Calculated properties

| crystal | space group | case | method | remark | result |
|---|---|---|---|---|---|
| monoclinic HfO2 | P21/c | Ba on Hf's site next to interstitial Cu, charge 0, spin 1/2, about C1 symmetry, nucleus: O with 1 Cu at 1.90 Å, 2 Hf at 2.02 to 2.13 Å and 1 Ba at 2.46 Å, 1.9 Å from the atom with the most spin | HSE06 | - | isotropic hyperfine interaction with the oxygen-17 nucleus -40.4 MHz; ¹⁷O dipolar hyperfine coupling T (A∥ = a_iso + 2T) -15.4 MHz; C_Q(¹⁷O) -4.43 MHz; nuclear quadrupole coupling asymmetry η 0.69; net spin within the atom's Voronoi cell 0.085 electrons; PAW-sphere s spin population of the atom 0.005 electrons |
| sapphire (Al2O3) | - | Ca–C complex (Ca_Al–C_Al), charge -3, spin 1/2, about C1 symmetry, nucleus: O with 1 C at 1.41 Å, 2 Al at 1.85 to 1.92 Å and 1 Ca at 2.12 Å, 1.41 Å from the atom with the most spin | PBEsol on HSE06 geometries | - | isotropic hyperfine interaction with the oxygen-17 nucleus -10.3 MHz; ¹⁷O dipolar hyperfine coupling T (A∥ = a_iso + 2T) -11.1 MHz; C_Q(¹⁷O) -7.33 MHz; net spin within the atom's Voronoi cell 0.066 electrons |
| baddeleyite (ZrO2) | - | Ga–C complex (Ga_Zr–C_O), charge 0, spin 1/2, on the O site with 3 Zr at a mean 2.09 Å, about C1 symmetry, nucleus: O with 3 Zr at 2.10 to 2.19 Å, 2.77 Å from the atom with the most spin | HSE06 | this charge is never the stable one | isotropic hyperfine interaction with the oxygen-17 nucleus -13.0 MHz; ¹⁷O dipolar hyperfine coupling T (A∥ = a_iso + 2T) -5.53 MHz; C_Q(¹⁷O) 0.72 MHz; nuclear quadrupole coupling asymmetry η 0.69; net spin within the atom's Voronoi cell 0.036 electrons; PAW-sphere s spin population of the atom 0.002 electrons |